Compound  Space group  System  experiment  Method  Result
orthorhombic NiBaO₂  Cmcm  +3.6% shear deformation between [001] and [010]  -  DFT (r2SCAN)  lowest ω_opt(Γ) (< 0 if imaginary) 38.33 cm-1
L1₂-ordered AgPt₃  -  -1.6% strain applied along the [001] axis  -  PET-OMat-S (machine-learned potential)  lowest ω_opt(Γ) (< 0 if imaginary) 107.3 cm-1
orthorhombic Nb₃B₄  Immm  biaxial ε∥ = -2.4%, (100) plane  -  HISS  lowest ω_opt(Γ) (< 0 if imaginary) 211.6 cm-1
HfZn7  Fm-3m  -  -  DFT-PBEsol  lowest ω_opt(Γ) (< 0 if imaginary) 20.39 cm-1
tetragonal GaZn₂SrSi  I4mm  +2.4% strain applied along the [100] axis  -  DFT-PBEsol  lowest ω_opt(Γ) (< 0 if imaginary) 71.50 cm-1
Cd4SSe3  Pmn21  -  -  hybrid DFT (HSE06)  lowest ω_opt(Γ) (< 0 if imaginary) 37.48 cm-1
trigonal SnInS₃  P3̄1m  -  -  DFT (LDA)  lowest ω_opt(Γ) (< 0 if imaginary) 52.31 cm-1
cubic Ru₃Si  Fm3̄m  at the lattice parameters of Fe₃Si  -  DFT-PBEsol  lowest ω_opt(Γ) (< 0 if imaginary) 177.1 cm-1
SrZnO2  R-3m  -  -  DFT-PBEsol  lowest ω_opt(Γ) (< 0 if imaginary) 117.6 cm-1; mean clamped-ion dielectric constant 3.445; static refractive index n(0) averaged over directions 1.856; birefringence n∥ − n⊥ relative to the optic axis 0.159
orthorhombic Cu₃Ag₂Mo₃  Amm2  -  -  DFT-PBEsol  lowest ω_opt(Γ) (< 0 if imaginary) 65.84 cm-1
monoclinic Ga₂Cs₂As₂O  C2/m  +4.5% shear deformation between [100] and [010]  -  SevenNet-l3i5 (machine-learned potential)  lowest ω_opt(Γ) (< 0 if imaginary) 40.99 cm-1
monoclinic ZrSrGe₂O₇  C2  -  -  SevenNet-l3i5 (machine-learned potential)  lowest ω_opt(Γ) (< 0 if imaginary) 49.68 cm-1
monoclinic Cd₂Cs₂SSe₂  C2/m  biaxial ε∥ = +2%, (100) plane  -  DFT (LDA)  lowest ω_opt(Γ) (< 0 if imaginary) 19.99 cm-1
stannite ZnAg₂GeSe₄  -  -  -  DFT (r2SCAN)  lowest ω_opt(Γ) (< 0 if imaginary) 35.50 cm-1
1T-SiTe₂  -  uniaxially strained by +2% along [112̄0], zero transverse strain  -  optB88-vdW  lowest ω_opt(Γ) (< 0 if imaginary) 76.57 cm-1
tetragonal Sb₂CrO₂Te₃  I4/mmm  at the lattice parameters of Sb₂CrO₂Se₃  -  DFT (r2SCAN)  lowest ω_opt(Γ) (< 0 if imaginary) 32.70 cm-1
hexagonal Al₆LuY  P6̄m2  -  -  PET-OMat-S (machine-learned potential)  lowest ω_opt(Γ) (< 0 if imaginary) 104.8 cm-1
LaScGe2O7  C2  -  -  DFT (r2SCAN)  lowest ω_opt(Γ) (< 0 if imaginary) 82.11 cm-1
theta-Al₂O₃  -  biaxial ε∥ = +2%, (001) plane  unstrained Al2O3 (corundum, R-3c): refractive index 1.76 (average value); unstrained Al2O3 (phase not stated): electronic permittivity 3.1 (square of refractive index)  DFT (r2SCAN)  lowest ω_opt(Γ) (< 0 if imaginary) 196.6 cm-1; mean clamped-ion dielectric constant 2.985; static refractive index n(0) averaged over directions 1.728
tetragonal AuCuCa₂O₄  P4/mmm  -  -  DFT (r2SCAN)  lowest ω_opt(Γ) (< 0 if imaginary) -84.75 cm-1
Ag2HgSnS3Te  Cm  -  -  DFT (r2SCAN)  lowest ω_opt(Γ) (< 0 if imaginary) 19.68 cm-1
KHCl2  R-3m  -  -  DFT (r2SCAN)  lowest ω_opt(Γ) (< 0 if imaginary) 84.87 cm-1; mean clamped-ion dielectric constant 2.063; static refractive index n(0) averaged over directions 1.437; birefringence n∥ − n⊥ relative to the optic axis 0.179
monoclinic AlAgRbF₆  C2  -  -  DFT-PBEsol  lowest ω_opt(Γ) (< 0 if imaginary) 28.34 cm-1
2H-TaS₂  -  -  -  HSE06+D3(BJ)  lowest ω_opt(Γ) (< 0 if imaginary) 35.21 cm-1
tetragonal Al₂Zn₂Ca  P4/mmm  -  -  optPBE-vdW  lowest ω_opt(Γ) (< 0 if imaginary) 122.0 cm-1
orthorhombic MgAgSr₂  Amm2  -  -  DFT-PBEsol  lowest ω_opt(Γ) (< 0 if imaginary) 69.42 cm-1
tetragonal NiPtCo₂Cu₂  P4/mmm  -  -  PET-OMat-S (machine-learned potential)  lowest ω_opt(Γ) (< 0 if imaginary) 84.11 cm-1
trigonal MgO  P3m1  -  -  DFT (r2SCAN)  lowest ω_opt(Γ) (< 0 if imaginary) 98.62 cm-1
BaHfSb2O8  C2/m  -  -  MACE-MPA-0 (machine-learned potential)  lowest ω_opt(Γ) (< 0 if imaginary) -40.69 cm-1
rhombohedral OsThH₆  R3̄m  at p = 6 GPa  -  PBEsol+SOC  lowest ω_opt(Γ) (< 0 if imaginary) 87.15 cm-1
TiSi3C4  R3m  -  -  GFN1-xTB (tight binding)  lowest ω_opt(Γ) (< 0 if imaginary) 112.4 cm-1
orthorhombic CdSrBaP₂  Cmc2₁  at the lattice parameters of BaSrZnP₂  -  PBE0  lowest ω_opt(Γ) (< 0 if imaginary) 72.37 cm-1